According to PBEsol0, a neutral Se vacancy (site 1 of 3) in Hf2ZrSe6 (space group P-3m1, trigonal) (supercell size: 36 atoms) (remark: doubtful: the moment doesn't fit the electron count, so bands are partly filled on this k-mesh) has a calculated HOMO-LUMO energy gap ΔEHL of 0.000 eV, a total spin moment per cell of 1.5 μ_B and a largest single-site spin moment (m_max) of 0.234 μ_B.
At the DFT (PBE) level, the Ga3AlP2As2(010) surface (space group Cm, monoclinic) (6.0 Å thick layer) shows a VBM depth below vacuum of 5.28 eV.
According to r2SCAN meta-GGA, the neutral Ga self-interstitial in GaAl2As3 (space group P3m1, trigonal) (24-atom simulation cell, with respect to the elemental phases) (remark: doubtful) has an E_form of 3.37 eV.
According to HSEsol, the (010) surface of Nb2AsP (space group Pc) (14.3 Å film) (remark: doubtful: the step to a band edge, which was taken from another method's bands, may not hold here) has a calculated band-gap energy of 0.15 eV.
At the DFT (PBE) level, the HfTi2V2N5(001) surface (space group Immm, orthorhombic) (15.0 Å thick layer) (remark: doubtful: it includes the strain energy of another functional's geometry) shows an E_surf of 2.56 J m-2.
At the DFT-LDA level, CuSnO2 (space group P4mm) (remark: doubtful: it includes the strain energy of another functional's geometry) shows a formation energy of -0.99 eV atom⁻¹.
At the PET-OMat-S (machine-learned potential) level, the HfNbCN(11-20) surface (space group R3m, rhombohedral) (8.0 Å thick layer) shows an E_surf of 2.67 J m-2.
At the LDA+SOC level, a Ga atom occupying a Cd lattice site (next to 6 Se) in Sn2Cd2SSe3 (space group Pm, monoclinic) (25% Ga substitution) shows an electronic density of states near the Fermi level (within about 0.4 eV) of 0.198 states/eV per atom.